compound & space group & case & functional & result \\
\hline
ThCu$_4$Au & F$\bar{4}$3m, cubic & - & DFT (PBEsol) & theoretical band gap 0.00 eV \\
CaHfO$_3$(110) & I4/mcm, tetragonal & - & r2SCAN meta-GGA & surface energy 1.19 J/m2 \\
CuIn$_{15}$Te$_8$S$_{16}$ & Cm, monoclinic & - & HSEsol & density 4.44 g/cm³; energy above competing phases 86 meV/atom \\
cubic perovskite SrTaO3 & Pm-3m & interstitial N & r2SCAN meta-GGA & volume that one added N atom takes up -2.8 Å³; change of the cell's net moment with one N atom added 0.00 μB \\
wurtz-stannite Ag$_2$CdSiS$_4$ & - & - & r2SCAN meta-GGA & electronic permittivity by r2SCAN 5.77 \\
LaCu(101) & Pnma, orthorhombic & - & the study of adsorption in HSE06 (starting from r2SCAN's structures) & adsorption energy of H by HSE06 -0.683 eV \\
Co$_2$Pt$_3$ & I4/mmm, tetragonal & - & r2SCAN meta-GGA & bulk modulus 237 GPa \\
BiInSe3 & Ama2 & - & rev-vdW-DF2 & density 5.98 g/cm³; energy above competing phases 29 meV/atom \\